DFT results

At the r²SCAN level, F-43m 3C-SiC with 1.56% Sb occupancy of the C site (7.6×10²⁰ cm⁻³) (periodic array of neutral dopants, at the undoped r2SCAN lattice) (remark: not checked against measurements) shows a direction-averaged linear strain of the lattice at zero stress of 0.565 %, a solute lattice expansion coefficient (linear strain per solute number density) of 7.48 Å3 and a calculated ΔEg from dopant-induced strain only of 0.011 eV.
According to r²SCAN, silicon (space group Fd-3m) with a substitutional antimony concentration of 1.5×10²¹ atoms/cm³ (3.12 at.%) (periodic array of neutral dopants, at the undoped r2SCAN lattice) has a direction-averaged linear strain of the lattice at zero stress of 0.501 % and a solute lattice expansion coefficient (linear strain per solute number density) of 3.23 Å3.
At the r²SCAN level, heavily germanium-doped GaN (P63mc, 2.78% of the nitrogen replaced, 1.2×10²¹ dopant atoms/cm³) (periodic array of neutral dopants, at the undoped r2SCAN lattice) (remark: not checked against measurements) shows a direction-averaged linear strain of the lattice at zero stress of 0.727 %, a fractional change in the c lattice constant if the supercell were relaxed of 0.965 %, an in-plane lattice strain (⊥ c) on relaxing the cell of 0.608 %, a solute lattice expansion coefficient (linear strain per solute number density) of 5.96 Å3 and a calculated ΔEg from dopant-induced strain only of -0.158 eV.
At the r²SCAN level, InGaZnO₄ (R3m) doped with thallium to 7.7×10²⁰ atoms/cm³ (6.25% of the indium sites) (crystal with Ga and Zn in separate layers, periodic array of neutral dopants, at the undoped r2SCAN lattice) (remark: not checked against measurements) shows a direction-averaged linear strain of the lattice at zero stress of 0.097 %, a fractional change in the c lattice constant if the supercell were relaxed of 0.035 %, an in-plane lattice strain (⊥ c) on relaxing the cell of 0.128 %, a solute lattice expansion coefficient (linear strain per solute number density) of 1.26 Å3 and a calculated ΔEg from dopant-induced strain only of -0.010 eV.
At the r²SCAN level, 3C-SiC (F-43m) with B on 6.25% of the C sites (3.0×10²¹ cm⁻³) (periodic array of neutral dopants, at the undoped r2SCAN lattice) (remark: not checked against measurements) shows a direction-averaged linear strain of the lattice at zero stress of 0.482 %, a solute lattice expansion coefficient (linear strain per solute number density) of 1.59 Å3 and a calculated ΔEg from dopant-induced strain only of 0.009 eV.
According to r²SCAN, InGaZnO₄ (R3m) doped with titanium to 7.7×10²⁰ atoms/cm³ (6.25% of the gallium sites) (crystal with Ga and Zn in separate layers, periodic array of neutral dopants, at the undoped r2SCAN lattice) (remark: not checked against measurements) has a direction-averaged linear strain of the lattice at zero stress of 0.171 %, a fractional change in the c lattice constant if the supercell were relaxed of 0.145 %, an in-plane lattice strain (⊥ c) on relaxing the cell of 0.184 %, a solute lattice expansion coefficient (linear strain per solute number density) of 2.23 Å3 and a calculated ΔEg from dopant-induced strain only of -0.019 eV.
According to r²SCAN, tetragonal SnO₂ (P42/mnm) with 6.25% of the Sn atoms replaced by Zr (1.7×10²¹ cm⁻³) (periodic array of neutral dopants, at the undoped r2SCAN lattice) (remark: not checked against measurements) has a direction-averaged linear strain of the lattice at zero stress of 0.149 %, a fractional change in the c lattice constant if the supercell were relaxed of 0.133 %, an in-plane lattice strain (⊥ c) on relaxing the cell of 0.157 %, a solute lattice expansion coefficient (linear strain per solute number density) of 0.87 Å3 and a calculated ΔEg from dopant-induced strain only of -0.051 eV.
At the r²SCAN level, Si₃Ge (P-4m2) containing 1.5×10²¹ N atoms/cm³ in place of 4.17% of the Si atoms (ordered alloy, periodic array of neutral dopants, site beside 4 Si, at the undoped r2SCAN lattice, site symmetry m) (remark: not checked against measurements; another form is close in energy, and other methods may prefer it) shows a direction-averaged linear strain of the lattice at zero stress of -0.881 %, a fractional change in the c lattice constant if the supercell were relaxed of -0.949 %, an in-plane lattice strain (⊥ c) on relaxing the cell of -0.846 %, a solute lattice expansion coefficient (linear strain per solute number density) of -5.84 Å3 and a calculated ΔEg from dopant-induced strain only of -0.054 eV.
According to r²SCAN, c-Ge (Fd-3m) at a substitutional N doping level of 2.0×10²⁰ cm⁻³ (atomic fraction 0.463%) (periodic array of neutral dopants, at the undoped r2SCAN lattice) has a direction-averaged linear strain of the lattice at zero stress of -0.143 % and a solute lattice expansion coefficient (linear strain per solute number density) of -7.07 Å3.
At the r²SCAN+rVV10 level, 2H-MoSe₂ (P63/mmc) with 6.25% of the Se atoms replaced by N (2.0×10²¹ cm⁻³) (bulk layered crystal, periodic array of neutral dopants, at the undoped r2SCAN+rVV10 lattice) (remark: not checked against measurements) shows a direction-averaged linear strain of the lattice at zero stress of -0.486 %, a fractional change in the c lattice constant if the supercell were relaxed of -0.021 %, an in-plane lattice strain (⊥ c) on relaxing the cell of -0.719 %, a solute lattice expansion coefficient (linear strain per solute number density) of -2.41 Å3 and a calculated ΔEg from dopant-induced strain only of 0.011 eV.
According to r²SCAN, F-43m InAs with [Se_As] = 1.1×10²¹ cm⁻³ (6.25% of As sites) (periodic array of neutral dopants, at the undoped r2SCAN+rVV10 lattice) (remark: not checked against measurements; rough, as the carriers share unlike valleys) has a direction-averaged linear strain of the lattice at zero stress of 0.435 %, a solute lattice expansion coefficient (linear strain per solute number density) of 3.92 Å3 and a calculated ΔEg from dopant-induced strain only of -0.072 eV.
At the r²SCAN level, SiGe (F-43m) with P on 3.12% of the Ge sites (7.3×10²⁰ cm⁻³) (ordered alloy, periodic array of neutral dopants, at the undoped r2SCAN lattice) (remark: not checked against measurements) shows a direction-averaged linear strain of the lattice at zero stress of -0.183 %, a solute lattice expansion coefficient (linear strain per solute number density) of -2.49 Å3 and a calculated ΔEg from dopant-induced strain only of -0.008 eV.
At the r²SCAN level, Se-doped ZnO (P63mc, 1.39% of O sites substituted, 5.9×10²⁰ cm⁻³) (periodic array of neutral dopants, at the undoped r2SCAN lattice) (remark: not checked against measurements) shows a direction-averaged linear strain of the lattice at zero stress of 0.296 %, a fractional change in the c lattice constant if the supercell were relaxed of 0.338 %, an in-plane lattice strain (⊥ c) on relaxing the cell of 0.275 %, a solute lattice expansion coefficient (linear strain per solute number density) of 5.03 Å3 and a calculated ΔEg from dopant-induced strain only of -0.014 eV.
According to r²SCAN, bulk GaAs (F-43m) in which 3.12% of the arsenic sites are occupied by bismuth (impurity density 6.9×10²⁰ cm⁻³) (periodic array of neutral dopants, at the undoped r2SCAN lattice) has a direction-averaged linear strain of the lattice at zero stress of 0.370 % and a solute lattice expansion coefficient (linear strain per solute number density) of 5.39 Å3.
At the r²SCAN level, bulk InAs (F-43m) in which 3.12% of the arsenic sites are occupied by carbon (impurity density 5.6×10²⁰ cm⁻³) (periodic array of neutral dopants, at the undoped r2SCAN+rVV10 lattice) (remark: not checked against measurements) shows a direction-averaged linear strain of the lattice at zero stress of -0.546 %, a solute lattice expansion coefficient (linear strain per solute number density) of -9.82 Å3 and a calculated ΔEg from dopant-induced strain only of 0.090 eV.
According to r²SCAN, bulk SiGe (F-43m) in which 0.926% of the germanium sites are occupied by aluminum (impurity density 2.2×10²⁰ cm⁻³) (ordered alloy, periodic array of neutral dopants, at the undoped r2SCAN lattice) (remark: not checked against measurements) has a direction-averaged linear strain of the lattice at zero stress of 0.025 %, a solute lattice expansion coefficient (linear strain per solute number density) of 1.15 Å3 and a calculated ΔEg from dopant-induced strain only of 0.001 eV.
At the r²SCAN level, F-43m InP with [Sn_In] = 1.2×10²¹ cm⁻³ (6.25% of In sites) (periodic array of neutral dopants, at the undoped r2SCAN+rVV10 lattice) (remark: not checked against measurements; rough, as the carriers share unlike valleys) shows a direction-averaged linear strain of the lattice at zero stress of 0.331 %, a solute lattice expansion coefficient (linear strain per solute number density) of 2.70 Å3 and a calculated ΔEg from dopant-induced strain only of -0.058 eV.
At the r²SCAN level, Si-doped InGaZnO₄ (R3m, 11.1% of Ga sites substituted, 1.4×10²¹ cm⁻³) (crystal with Ga and Zn in separate layers, periodic array of neutral dopants, at the undoped r2SCAN lattice) (remark: not checked against measurements) shows a direction-averaged linear strain of the lattice at zero stress of -0.072 %, a fractional change in the c lattice constant if the supercell were relaxed of -0.227 %, an in-plane lattice strain (⊥ c) on relaxing the cell of 0.005 %, a solute lattice expansion coefficient (linear strain per solute number density) of -0.53 Å3 and a calculated ΔEg from dopant-induced strain only of 0.012 eV.
According to r²SCAN, silicon (space group Fd-3m) with a substitutional bismuth concentration of 1.5×10²¹ atoms/cm³ (3.12 at.%) (periodic array of neutral dopants, at the undoped r2SCAN lattice) has a direction-averaged linear strain of the lattice at zero stress of 0.714 % and a solute lattice expansion coefficient (linear strain per solute number density) of 4.61 Å3.
At the r²SCAN level, F-43m 3C-SiC with 1.56% Te occupancy of the C site (7.6×10²⁰ cm⁻³) (periodic array of neutral dopants, at the undoped r2SCAN lattice) (remark: not checked against measurements) shows a direction-averaged linear strain of the lattice at zero stress of 0.513 %, a solute lattice expansion coefficient (linear strain per solute number density) of 6.79 Å3 and a calculated ΔEg from dopant-induced strain only of 0.010 eV.
According to r²SCAN, Si₃Ge (P-4m2) containing 1.5×10²¹ As atoms/cm³ in place of 4.17% of the Si atoms (ordered alloy, periodic array of neutral dopants, site beside 2 Si and 2 Ge, at the undoped r2SCAN lattice, site symmetry mm2) (remark: not checked against measurements; another form is close in energy, and other methods may prefer it; rough, as the carriers share unlike valleys) has a direction-averaged linear strain of the lattice at zero stress of 0.056 %, a fractional change in the c lattice constant if the supercell were relaxed of 0.109 %, an in-plane lattice strain (⊥ c) on relaxing the cell of 0.029 %, a solute lattice expansion coefficient (linear strain per solute number density) of 0.37 Å3 and a calculated ΔEg from dopant-induced strain only of 0.000 eV.
According to r²SCAN, c-Ge (Fd-3m) at a substitutional C doping level of 2.0×10²⁰ cm⁻³ (atomic fraction 0.463%) (periodic array of neutral dopants, at the undoped r2SCAN lattice) has a direction-averaged linear strain of the lattice at zero stress of -0.177 % and a solute lattice expansion coefficient (linear strain per solute number density) of -8.75 Å3.
At the r²SCAN level, c-Si (Fd-3m) at a substitutional Bi doping level of 2.3×10²⁰ cm⁻³ (atomic fraction 0.463%) (periodic array of neutral dopants, at the undoped r2SCAN lattice) shows a direction-averaged linear strain of the lattice at zero stress of 0.102 % and a solute lattice expansion coefficient (linear strain per solute number density) of 4.43 Å3.
According to r²SCAN, InGaZnO4 (R3m) with Ti on 25% of the Zn sites (3.1×10²¹ cm⁻³) (crystal with Ga and Zn in separate layers, periodic array of neutral dopants, at the undoped r2SCAN lattice) (remark: not checked against measurements) has a direction-averaged linear strain of the lattice at zero stress of 0.629 %, a fractional change in the c lattice constant if the supercell were relaxed of 0.445 %, an in-plane lattice strain (⊥ c) on relaxing the cell of 0.720 %, a solute lattice expansion coefficient (linear strain per solute number density) of 2.05 Å3 and a calculated ΔEg from dopant-induced strain only of -0.068 eV.